DFT results

[PBEsol+U] Bi2CuO4 (P4/ncc): electronic part of the relative permittivity (εel) = 6.92, ionic dielectric constant = 15.5, optical index n = 2.63, optical birefringence = 0.165, reflectance in the transparent region below the gap = 0.202, electronic dipole polarizability = 16.4 Å³ per formula unit
[r²SCAN with spin–orbit coupling] HBO2 (P2_1/c, no. 14), holes (remark: The holes are so heavy that they may hop rather than move in bands, which the calculation assumes): S at carrier concentration 1e+18 cm⁻³ and T = 300 K = 776 μV K⁻¹, S at carrier concentration 1e+19 cm⁻³ and T = 300 K = 578 μV K⁻¹, S at carrier concentration 1e+20 cm⁻³ and T = 300 K = 379 μV K⁻¹, S at carrier concentration 1e+21 cm⁻³ and T = 300 K = 181 μV K⁻¹
[r2SCAN] CuMgO2 (Cmme): net magnetization = 0.00 Bohr magnetons per atom
[r²SCAN+U] MnVF4 (Cmmm, no. 65): average volume per atom = 12.9 Å3/atom
[r2SCAN] Lu2TiO5 (Pnma, no. 62): electronic part of the relative permittivity (εel) = 4.68, ionic dielectric constant = 23.9, optical index n = 2.16, optical birefringence = 0.130, reflectance in the transparent region below the gap = 0.135, electronic dipole polarizability = 12.9 Å³ per formula unit
[HSE06 with spin–orbit coupling] B20 PdAl, holes: largest ratio of power factor to scattering time at room temperature = 9.6 ×10¹⁰ W/(m K² s), largest ratio of power factor to scattering time at 600 K = 31 ×10¹⁰ W/(m K² s), largest ratio of power factor to scattering time at 900 K = 52 ×10¹⁰ W/(m K² s)
[r2SCAN] Ba2CaSi4B2O14 (I-42m) (remark: signs depend on the cell's orientation): ionic Pockels tensor component r41^ion = 0.30 pm/V, ionic Pockels tensor component r63^ion = 0.04 pm/V
[r2SCAN] ordered ZnSiAs1.5P0.5 (C2, no. 5): average volume per atom = 20.8 Å3/atom
[HSE06 with spin–orbit coupling] SrRh2(SeO3)4 (P2/m, no. 10), electrons in the conduction band: S at carrier concentration 1e+18 cm⁻³ and T = 300 K = -620 μV K⁻¹, S at carrier concentration 1e+19 cm⁻³ and T = 300 K = -424 μV K⁻¹, S at carrier concentration 1e+20 cm⁻³ and T = 300 K = -246 μV K⁻¹, S at carrier concentration 1e+21 cm⁻³ and T = 300 K = -116 μV K⁻¹
[r²SCAN+U] 6H-Ba3Cr2MoO9: linear strain along a (%) per 1% increase in volume = 0.35, percent change in lattice parameter c per 1% change in volume = 0.31
[HSE06] chalcopyrite CdGeP2 (I-42d), P 2p3/2 core level: VBM-referenced binding energy (BE) = 128.14 eV
[r²SCAN with spin–orbit coupling] CaLaBiTe (R3m, no. 160) (remark: The undoped crystal's own electrons and holes change the coefficient by 10 μV/K or more up to 10¹⁹ per cm³ at 300 K, up to 10¹⁹ at 600 K and up to 10²⁰ at 900 K, and the second set's often at heavier doping and lower temperature too. Those values, of which some even have their sign reversed, hang on the gap, and on giving electrons and holes the same relaxation time. r2SCAN usually makes a gap too narrow. HSE06 gives these bands a gap of 0.14 eV): Seebeck coefficient S of the undoped material at room temperature = -123 μV K⁻¹, Seebeck coefficient S of the undoped material at 600 K = -106 μV K⁻¹, Seebeck coefficient S of the undoped material at 900 K = -99 μV K⁻¹